[PBEsol] germanium(II) sulfide (GeS) in Fm3̄m, cubic, fixed GeSe cell: mean distance to the closest neighbouring atom = 2.777 Å, average nearest-neighbor distance at the 6-coordinate S site = 2.777 Å
[PBEsol] NbAlCoNi in Pmmm, orthorhombic, fixed NbRuCoNi cell: mean distance to the closest neighbouring atom = 2.605 Å, average nearest-neighbor distance at the 12-coordinate Al site = 2.613 Å
[PBEsol] T2-MgAl₂C₂, under biaxial strain of +2.4% in the (0001) plane, other dimensions fixed: mean distance to the closest neighbouring atom = 2.145 Å, smallest first-neighbour distance of magnesium = 2.539 Å, largest Mg–ligand distance in the first coordination shell = 2.842 Å
[PBEsol] ScNiSb in F4̄3m, cubic, fixed LuNiSb cell: mean distance to the closest neighbouring atom = 2.678 Å, average nearest-neighbor distance at the 4-coordinate Sc site = 2.678 Å